HfAg7Au (Imm2); DFT (r2SCAN); average distance d_avg from Ag to the 12 nearest atoms: 2.930 Å
LuAg5 (C2/m); DFT (r2SCAN); average distance d_avg from Ag to the 12 nearest atoms: 2.973 Å
MnAu6CdAg (Cm); DFT (PBEsol); average distance d_avg from Ag to the 12 nearest atoms: 2.898 Å; average distance d_avg from Cd to the 12 nearest atoms: 2.902 Å
Nb4Co2Ag (Cmmm); DFT (r2SCAN); average distance d_avg from Ag to the 12 nearest atoms: 2.741 Å